{"formula": "near-interface V_O–Cl defect in the a-SiO₂/β-Ga₂O₃(2̄01) stack", "case": "1.0 Å into β-Ga₂O₃ from interface 1", "xc": "TASK", "remark": "one site in one model; shallow levels aren't counted", "stable charge state at E_F = VBM of β-Ga₂O₃ [e]": 1, "preferred charge state for Fermi level at CBM (β-Ga₂O₃) [e]": 0.00}
{"formula": "rutile germanium(IV) oxide", "case": "Tc on the Ge site (TcGe), charge +2, spin 1/2, about D2h symmetry, nucleus: O with 3 Ge at 1.88 to 1.93 Å, 3.33 Å from the atom with the most spin, mean of 4 alike", "xc": "PBEsol on HSE06 geometries", "isotropic hyperfine parameter a for ¹⁷O [MHz]": -0.71, "¹⁷O anisotropic HFCC A_aniso (A∥ = A_iso + 2A_aniso) [MHz]": -0.34, "quadrupolar coupling constant χ of oxygen-17 [MHz]": 7.66, "∫(ρ↑ − ρ↓) dV over the atom's Voronoi cell [electrons]": 0.001}
{"formula": "the reaction CH3CH2I* → CH3CHI* + H* on Mo(110) precovered with 1.7 PhEt per nm²", "case": "1.75 nm² cell, PhEt: ethylbenzene", "xc": "r²SCAN+rVV10//rev-vdW-DF2", "remark": "the same calculation in rev-vdW-DF2 missed its lab check on clean surfaces' barriers; the barrier may be far too high, as the path may not begin at the reactant's lowest pose; the layer rearranges into a higher form than its reference, and a lower one may exist; the search may have missed a lower arrangement of the layer; the path may rise further; only an estimate, as no saddle converged; further bonds break past the saddle; the top lies below the separated reactants or products", "activation barrier relative to the adsorbed reactant [eV]": 0.52}
{"formula": "copper", "sg": "#225", "case": "pair of substitutional zinc (replacing copper) and interstitial hydrogen atoms, separated by 3.99 Å, 1 host atom adjacent to both, 6 Cu around H, 108-site supercell", "xc": "PBEsol on rescaled r²SCAN geometries", "remark": "not checked against measurements", "binding energy of the complex (positive if association is favoured) [eV]": -0.001}
{"formula": "Al(CH3)2Cl adsorbed on Al-terminated Al3Ti(110) precovered with 3.6 N(CH3)2 per nm²", "case": "1.4 nm² cell", "xc": "rev-vdW-DF2", "remark": "this method missed its lab check on clean surfaces; an adsorbed state may be short-lived", "adsorption energy (negative values indicate binding) [eV]": -0.54}
{"formula": "amorphous In-Ga oxide (In:Ga = 1:2)", "case": "O atom (bonded to 2 In and 1 Ga; 3.10 Å from the defect) (the higher in coupling of 2 such) at an O vacancy holding one H (charge -1; as H on metal; the missing O was bonded to 1 In and 2 Ga; nearest metals Ga at 1.8 Å, In at 2.1 Å, Ga at 2.4 Å, In at 3.0 Å and Ga at 3.6 Å)", "xc": "LAK on r²SCAN geometries", "remark": "such values missed their lab check; a learned potential made the glass; it may ionize in a larger cell; metals trap two of the electrons, and in HSE06 such forms are almost never as stable as charge +1", "¹⁷O C_Q [MHz]": 4.89}
{"formula": "α-gallium mononitride", "case": "Si on the Ga site adjacent to Mn on the Ga site (SiGa–MnGa), charge 0, spin 5/2, about Cs symmetry, nucleus: Si with 4 N at 1.74 to 1.79 Å, part of the defect, 3.18 Å from the atom with the most spin", "xc": "DD-PBE0 on HSE06 geometries", "∫(ρ↑ − ρ↓) dV over the atom's Voronoi cell [electrons]": 0.009}
{"formula": "amorphous oxide of Ga and Zn in the atomic ratio 1:1", "case": "Ga atom (bonded to 4 O; 3.16 Å from the defect) at interstitial H (charge -1; as H on metal; nearest metals Zn at 1.7 Å, Zn at 1.8 Å, Ga at 3.0 Å, Ga at 3.1 Å and Ga at 3.1 Å)", "xc": "r²SCAN", "remark": "not checked against measurements; a learned potential made the glass; usually not the lowest form at this charge; without the cell's charged background, about 0.2 eV higher per unit of positive charge; with the core hole its sign may differ", "initial-state contribution to the Ga 1s binding energy shift from the average over Ga atoms in the defect-free film [eV]": -0.61, "Ga 1s binding energy shift without final-state effects, relative to the same atom in the absence of the defect [eV]": -0.17}
{"formula": "Y-substituted polar orthorhombic Hf₀.₂₅Zr₀.₇₅O₂ with Y on 12.5% of cation sites and 3.12% of the O sites vacant to compensate it", "case": "cell relaxed to zero stress, single Zr₂₁Hf₇Y₄O₆₂ SQS, lowest-energy polarization inversion path found with no imposed uniformity, 32 f.u.", "xc": "HSE06 on r²SCAN+rVV10 geometries", "remark": "not checked against measurements; a more distorted form of the stress-free polar phase is lower", "ferroelectric switching energy barrier [meV per formula unit]": 11.0}
{"formula": "MgO", "sg": "Fm-3m", "case": "Li on Mg's site next to Sc on Mg's site, charge +1, spin 1/2, about Cs symmetry, nucleus: Mg with 6 O at 2.01 to 2.21 Å, 2.21 Å from the atom with the most spin", "xc": "HSE06", "remark": "HSE06, which gave the structure, may spread the hole too far; the isotropic part lacks core polarization", "isotropic HFCC of magnesium-25 [MHz]": 6.37, "anisotropic ²⁵Mg hyperfine coupling constant b (A∥ = a + 2b) [MHz]": -0.61}
{"formula": "OH-terminated amorphous InGaZnO₄ (6.9 OH nm⁻²)", "case": "surface Zn atom (bonded to 3 O, and to O of the adsorbate; 0.8 Å below the adsorbate-free surface's top heavy atom) beside the adsorbed product of the step O-Sn(OMe)3* + H2O → O-Sn(OH)(OMe)2* + MeOH (earlier: Sn(OMe)4 monomer binds at O-H and loses OMe as MeOH), surface coverage 0.86 nm⁻²", "xc": "PBEsol ΔSCF on r²SCAN+rVV10 geometries", "remark": "its lab check passed, but had no case like this; one small patch, and a learned potential made the glass; the surface is metastable, as it has a lower form; the product may have lower forms", "XPS chemical shift of Zn 2p3/2 from the substrate component [eV]": 0.53}
{"formula": "amorphous In-Ga-Zn oxide (In:Ga:Zn = 1:3:2)", "case": "O atom (neighbours Ga at 1.83 Å (which has 4 O), Zn at 1.95 Å (4 O), Zn at 1.95 Å (4 O)), defect-free, quenched sample 5, 1 eV broadening, energy scale calibrated to ZnO's measured peak", "xc": "LAK with a full core hole on r²SCAN geometries", "remark": "not checked against measurements; a learned potential made the glass", "O K-edge XAS peak cross-section (1st of 3 peaks) [Mb]": 0.97, "σ_abs at O K-edge peak 2 of 3 [Mb]": 0.93, "absolute height of the 3rd of 3 oxygen K-edge absorption peaks [Mb]": 0.48}